Computed values

| crystal | space group | system | functional | remark | net magnetization [μB per atom] |
|---|---|---|---|---|---|
| Mg₂CoCuO₆ | R3, rhombohedral | fixed Mg₂IrCuO₆ cell | HSE06 hybrid DFT | doubtful | 0.00 |
| C₁₂H₁₀CuN₁₂ | P1̄, triclinic | - | r²SCAN+D3(BJ) | - | 0.03 |
| CrFCl₂ | Immm, orthorhombic | +2% (001) biaxial strain | r²SCAN+rVV10 | - | 0.75 |
| W₂VSnSe₈ | P3m1, trigonal | - | rev-vdW-DF2 | - | 0.08 |
| NpSi₃ | P4/mmm, tetragonal | +2.4% (001) biaxial strain, out-of-plane dimension fixed | PBEsol+SOC | - | 0.00 |
| Co₂Ni₃Al₃ | Amm2, orthorhombic | - | optB88-vdW | - | 0.12 |
| PuNi₅ | P6/mmm, hexagonal | - | PBEsol+SOC | doubtful | 0.18 |
| Fe₁₃Ga₃ | Amm2, orthorhombic | - | PBEsol+SOC | - | 1.87 |